Simulation summary

| compound | system | theory | remark | ground-state Bader charge of Ta [e] | Bader charge on Ta in the core-hole state, including the charge of the hole [e] |
|---|---|---|---|---|---|
| bare θ-TaN(0001), ending in Ta | surface Ta atom (bonded to 3 N, and to 2 C, O and Mo of the adsorbate; level with the adsorbate-free surface's top heavy atom) beside reacted Mo(CO)6 (split into C5MoO5 (on Ta) and CO (on Ta)), coverage 1.12 per nm² | r2SCAN on r2SCAN+rVV10 geometries | the surface is metastable, as it has a lower form; other products may be lower | 1.56 | 1.08 |